Computed values

We ran HISS on BeCdGe₂Bi₄ in I4̄ and found that its atomic volume is 30.7 Å³ per atom.
We ran DFT (r2SCAN) on Mg₃Y₂Hf in P4/mmm and found that its formation energy per atom is 0.01 eV per atom.